DFT results

low-density a-InGaZnO₄ model with ρ = 4.75 g·cm⁻³, O atom (neighbours Ga at 1.82 Å (which has 4 O), In at 2.13 Å (5 O), In at 2.22 Å (5 O)), defect-free, melt-quenched sample 2, broadened by 1 eV, energy scale aligned to the experimental peak of ZnO by LAK with a full core hole on r2SCAN geometries (remark: such values missed their lab check; a learned potential made the glass) => onset of the O K-edge absorption (where the cross-section reaches 0.25 Mb) 531.31 eV, centroid of the O K-edge absorption (over 528 to 548 eV) 538.20 eV, peak energy of the O K-edge absorption (1st of 3 peaks) 533.0 eV, peak energy of the O K-edge absorption (2nd of 3 peaks) 537.4 eV, peak energy of the O K-edge absorption (3rd of 3 peaks) 543.1 eV